Calculations on SiH3 adsorbed on Cu(111) (0.9 nm² surface supercell) with optB88-vdW//rev-vdW-DF2 yield an average formation energy per adsorbate at a coverage of 1.1 nm⁻², relative to gas-phase SiH4 and H2 of -0.46 eV, an average formation energy per adsorbate at a coverage of 2.2 nm⁻², relative to gas-phase SiH4 and H2 of -0.48 eV, an average formation energy per adsorbate at a coverage of 3.3 nm⁻², relative to gas-phase SiH4 and H2 of -0.52 eV, an average formation energy per adsorbate at a coverage of 4.4 nm⁻², relative to gas-phase SiH4 and H2 of -0.54 eV, an average formation energy per adsorbate at a coverage of 5.5 nm⁻², relative to gas-phase SiH4 and H2 of -0.48 eV and an average formation energy per adsorbate at a coverage of 6.7 nm⁻², relative to gas-phase SiH4 and H2 of -0.33 eV.
With BEEF-vdW on rescaled rev-vdW-DF2 geometries, we obtain for N at a subsurface interstitial site of Ru(0001) (10.5 N/nm² adlayer (6 per cell), weakest-bound atom placed in its most stable position 2.15 to 4.3 Å beneath the surface, all others adsorbed) (remark: the same calculation in rev-vdW-DF2 missed its lab check on pure metals; reference state: metastable, as a structure with two adatoms bonded lies lower) a ΔE relative to on-surface N of 1.03 eV.
With rev-vdW-DF2, we obtain for splitting of chemisorbed SiCl2I into adsorbed SiCl2 and an iodine adatom on Si-terminated NiSi2(111) a r(Si···I) of the scissile bond in the transition structure of 2.78 Å, an abs(ν_imag) at the TS, rigid slab of 43 cm⁻¹, a transition-state net Bader charge of the adsorbate of -0.27 e and a zero-point energy correction to the forward activation energy of -0.02 eV.
Calculations on a P_i center in beta-silicon nitride in P63/m, no. 176 with HSE06 hybrid DFT yield a r_min(P–N), charge state q = +2 of 1.91 Å, a r_min(P–N), charge state q = +1 of 1.88 Å, a r_min(P–N), charge state q = 0 of 1.90 Å, a r_min(P–N), charge state q = -1 of 1.99 Å and a r_min(P–Si), charge state q = -3 of 2.27 Å.
Calculations on a free-standing (010) film of 6 cation layers cut from monoclinic (P21/c) ZrO2 (with 1 HCl taken up on each face per 27 Å² cell) with r2SCAN on r2SCAN+rVV10 geometries (remark: not checked against measurements) yield a surface energy γ (mean of both faces, relative to the crystal and free HCl at 0 K) of 0.72 J/m2, a formation energy relative to monoclinic P21/c bulk and gas-phase HCl at 0 K of 200.5 meV per cation and a reaction energy per HCl taken up by the bare film (negative if exothermic) of -1.118 eV.
With r2SCAN on HSE06 geometries, we obtain for a Vac_Si center in sinoite (disilicon dinitride oxide) (charge +1, spin 1/2, about C1 symmetry, nucleus: Si with 1 O at 1.64 Å and 3 N at 1.70 to 1.72 Å, 1.64 Å from the atom with the most spin) (remark: the state is in doubt) a net unpaired spin inside the atomic Voronoi polyhedron of -0.019 electrons.
With CCSD(T)//ωB97X-D3(BJ), we obtain for the gas-phase dissociative ionization e⁻ + PH2(SiMe3) → PH2 + SiMe3⁺ + 2 e⁻ (remark: not checked against measurements) a thermodynamic threshold energy at 0 K of 9.47 eV.
With r2SCAN + one-dimensional multiphonon theory with HSE06 coupling, we obtain for an Au_Ga center in IGZO (InGaZnO4) in P2/m, no. 10 (ordered cations, spin moment of 0 μB in the 0 charge state and 1 μB in the -1 charge state) (remark: other routes probably dominate; such values missed their lab check badly, and real capture can be far faster) a hole trapping cross-section at room temperature, direct multiphonon mechanism, trap charge -1 before capture of 7.9e-17 cm².
Calculations on CF3COOH on a (2×1)-O overlayer at threefold hollows on Mo(110), θ_O = 1/2 ML (coverage 0.89 per nm², reacted: split into C2O2F3 (on Mo) and H (on Mo), 1 O-H bond opened) with rev-vdW-DF2 (remark: not checked against measurements; other products may be lower) yield a reactive adsorption energy relative to the gas-phase molecule (negative = exothermic) of -1.38 eV.
Calculations on a Mn_In center in zinc-blende indium arsenide in F-43m, no. 216 with r2SCAN+rVV10 with HSE06 band edges (remark: this method missed its lab check) yield a highest thermodynamically stable charge state of 0.00 e and a lowest stable charge state of -1 e.
Calculations on a single Mo adatom on bare GaN(10-10) (unreacted with the surface) with r2SCAN+rVV10 (remark: this method missed its lab check) yield an atomic binding energy to the surface, referenced to the atom in vacuum (positive if bound) of 2.61 eV.
Calculations on the reaction O-H* + Ru(tmm)(CO)3 → O-Ru(CO)3(tmm·H)* (Ru(tmm)(CO)3 = tricarbonyl(trimethylenemethane)ruthenium) at a full inhibitor layer of (dimethylamino)trimethylsilane (bound by SiMe3(NMe2) + H* → SiC3H9* + C2H7N; 3.4 per nm²), less one molecule per cell, on amorphous TiO2 with 4.1 OH/nm² (1.46 nm² surface unit cell) with r2SCAN+rVV10 (remark: one patch of a glass that a learned potential made) yield a H–C distance between the reacting atoms in the transition state of 1.53 Å, a Ru–O distance between the reacting atoms in the transition state of 2.21 Å, an O–H distance between the reacting atoms in the transition state of 1.11 Å and a Ru–C distance between the reacting atoms in the transition state of 3.36 Å.